The reaction P-O + HBr → P-Br + H-O of one molecule with one P-O bond in borophosphosilicate glass with a 3:2:14 molar ratio of boron to phosphorus to silicon (model composition Si28B6P4O75) (prior to reaction, with the molecule alongside one representative 1.56 Å bond between the attacked P, bound to 4 O, and the leaving O, bridging 1 P and 1 Si at 143°) was studied in r2SCAN+rVV10 (remark: the glass is a bond-switching model), where its distance between the attacked P and the leaving O equals 1.57 Å, its interatomic distance from the attacked P center to the Br of the reacting molecule equals 4.66 Å, its separation of the migrating hydrogen from the molecule-derived bromine equals 1.44 Å and its leaving O–transferred H separation equals 4.29 Å.